{"compound": "C25H20BrNO3", "space_group": "P1", "system": "pressure: 1.5 GPa", "method": "HISS+SOC", "computed lowest direct bandgap [eV]": 4.531}
{"compound": "scheelite-type BaWO4", "system": "applied [001]–[110] shear of +2.25%", "method": "DFT-r2SCAN", "computed lowest direct bandgap [eV]": 5.162}
{"compound": "KNbO3", "space_group": "P4mm", "system": "+2% biaxial strain in the (110) plane", "method": "WC", "computed lowest direct bandgap [eV]": 2.320}
{"compound": "CsPCl6", "space_group": "F-43m", "method": "WC", "computed lowest direct bandgap [eV]": 1.897}